Computed values

[PET-MAD-S 1.6+D3(BJ) (machine-learned potential)] Zn2SeSF2 (P1): V/N = 19 Å^3/atom
[HSE06] SrMgPtGe2 (I-4m2): V/N = 20 Å^3/atom